First-principles data

Q: What does PET-OMat-S (machine-learned potential) give for Zn substituting for In (site 1 of 6) in In$_6$N$_3$PAs$_2$ in P3m1 (1 out of 18)?
A: The substitution energy E$_{sub}$ is -0.1 eV.

Task: estimate the HSE06 hybrid DFT result for a (100) film of Hf4Fe (about 12 Å thick).
Answer: computed band gap 0.0 eV

Task: estimate the HSEsol result for Cd substituting for Cu in CuAgSc$_4$ in P4/mmm (1 out of 4).
Answer: electronic DOS in a window of about ±0.4 eV centered on the Fermi energy 0.749 states/eV per atom, spin polarization around the Fermi energy 10.03 % and maximum spin magnetic moment on a single atom 0.498 μ_B

Task: estimate the r2SCAN+SOC result for a (0 1 0) slab of PtCa$_2$P in Amm2 (6.4 Å thick film).
Answer: workfunction 3.5 eV

Task: estimate the DFT (PBEsol) result for ZnSrGe in P$\bar{6}$m2.
Answer: bulk modulus B$_0$ 51 GPa

Task: estimate the DFT (PBEsol) result for a neutral Zn monovacancy (site 1 of 2) in Zn$_3$Sc$_2$Si in Fmmm (36-atom host supercell).
Answer: electronic DOS in a window of about ±0.4 eV centered on the Fermi energy 0.547 states/eV per atom

Q: What does SevenNet-0 (machine-learned potential) give for a (0 0 1) slab of CoLaSr in Cmcm (5.9 Å thick film)?
A: The surface energy γ is 0.2 J m-2.

Q: What does r2SCAN meta-GGA give for Cr substituting for Cu in chalcostibite CuSbS$_2$ (1 out of 8)?
A: The total spin moment m$_s$ of the cell is 5 μ_B and the maximum spin magnetic moment on a single atom is 3.733 μ_B.

Q: What does HSE06 hybrid DFT give for a (1 0 0) slab of TlAgI$_2$ in I4/mcm (8.2 Å thick film)?
A: The average nearest-neighbor distance is 3.048 Å, the geometric slab thickness excluding atomic radii is 7.249 Å and the minimum interatomic distance is 2.828 Å.

Q: What does HSE06 hybrid DFT give for a (1 1 0) slab of Mo$_8$Ti in I4/mmm (13.3 Å thick film)?
A: The workfunction is 4.6 eV.

Task: estimate the r2SCAN meta-GGA result for a (11$\bar{2}$0) slab of CuAg in R$\bar{3}$m (6.9 Å thick film).
Answer: average nearest-neighbor distance 2.590 Å, geometric slab thickness excluding atomic radii 5.636 Å and minimum interatomic distance 2.461 Å

Task: estimate the rev-vdW-DF2 result for BiSb3Se8 in P1.
Answer: ΔH$_f$ -0.2 eV per atom

Task: estimate the DFT (PBEsol) result for Ni$_3$Pt$_2$Co$_2$ in R$\bar{3}$m.
Answer: bulk modulus B$_0$ 242 GPa

Task: estimate the PET-OMat-S (machine-learned potential) result for a (10$\bar{1}$0) slab of AuPdPt$_2$Mg$_4$ in R$\bar{3}$m (3.9 Å thick film).
Answer: surface energy γ 1.2 J m-2

Q: What does r2SCAN meta-GGA give for neutral antisite Sb on the Ga sublattice (next to 4 P) in ordered GaP$_{0.625}$Sb$_{0.375}$ in R3 (32-atom supercell, referenced to the pure elements)?
A: The defect formation enthalpy ΔH$_f$ is 0.9 eV.

Q: What does DFT (PBEsol) give for the (001) surface of NiCu in I41/amd (8.7 Å film)?
A: The surface energy γ is 2.3 J m-2.